Computed values

Within LDA, LiSr2NSe in P4/mmm (remark: doubtful: the gap is so narrow that the bands may be crossed or inverted) is found to have a calculated Eg of 0.1 eV.
Within HISS, RbAu3Si in R3m (biaxially strained by +1.5% in the (11-20) plane, cell otherwise fixed) is found to have a calculated Eg of 0.3 eV.
Within SevenNet-l3i5 (machine-learned potential), SrMgAgSn2 in I-4m2 is found to have a lowest q = 0 optical phonon frequency ν_opt (minus sign if imaginary) of 16.62 1/cm.
WP2 in Cmc21 (-2% biaxial strain in the (100) plane) was studied in r2SCAN, where its lowest q = 0 optical phonon frequency ν_opt (minus sign if imaginary) equals 169.6 1/cm.
Within PBEsol, V4C3 in Cmmm is found to have a bulk elastic modulus of 261 GPa.
Ir3Zn in I4/mmm was studied in PBEsol, where its (ρλ)_avg over directions equals 10.15 10⁻¹⁶ Ω m², its bulk resistivity × MFP, basal plane equals 9.085 10⁻¹⁶ Ω m², its ρ × λ parallel to the c axis equals 13.25 10⁻¹⁶ Ω m², its ν (Hill average) equals 0.303, its longitudinal sound speed in the polycrystalline material equals 5.064 km s⁻¹ and its transverse elastic wave velocity in the polycrystal equals 2.690 km s⁻¹.
Within HSE06, Rh2Co3Ni in C2/m ([001] axis strained uniaxially by +2%) is found to have a calculated Eg of 0.0 eV.
In3Ga2AlSb6 in C222 was studied in r²SCAN+D3(BJ)-ATM, where its effective mass of electrons equals 0.03 mₑ.
Within PBEsol, Co2PtPdSi2 in P4mm (+0.75% uniaxial strain along [110]) is found to have a lowest q = 0 optical phonon frequency ν_opt (minus sign if imaginary) of 99.51 1/cm.
Within PBEsol, ZrCu2Sn in P63/mmc is found to have a resistivity ρ at 300 K of 31 uOhm cm.
HfTiWSn in P4mm was studied in HSE06, where its calculated Eg equals 0.0 eV.
BaAl2PtAu in I4mm was studied in r2SCAN, where its resistivity ρ at 300 K equals 30 uOhm cm.